First-principles data

compound  symmetry  case  functional  thermoelectric power at 900 K and a carrier density of 1e+18 cm⁻³ [uV/K]  thermoelectric power at 900 K and a carrier density of 1e+19 cm⁻³ [uV/K]  thermoelectric power at 900 K and a carrier density of 1e+20 cm⁻³ [uV/K]  thermoelectric power at 900 K and a carrier density of 1e+21 cm⁻³ [uV/K]
tetragonal BeSe  P4$_2$/mnm, tetragonal  hole carriers  r²SCAN + SOC  674  477  284  125